| crystal | system | method | remark | result |
|---|---|---|---|---|
| O interstitial near the a-Al2O3/β-Ga2O3(-201) interface | 0.7 Å into the β-Ga2O3 from interface 1, bonded to 3 Ga at charge +1, bonded to 3 Ga at charge -2 | HISS | one site in one model; the defect moves or rebonds away from this site; the same calculation in HSE06 missed its lab check | charge transition level (CTL) +1/0 with the β-Ga2O3 VBM set to zero 1.83 eV |
| interstitial H near the interface of amorphous SiO2 on β-Ga2O3(010) | 2.1 Å into the β-Ga2O3 from interface 2, bonded to 1 O at charge +1, bonded to 1 O at charge -1 | HISS | one site in one model; the H stays a proton, with its electrons on the stack's own atoms; the same calculation in HSE06 missed its lab check | charge transition level (CTL) +1/-1 with the β-Ga2O3 VBM set to zero 5.13 eV |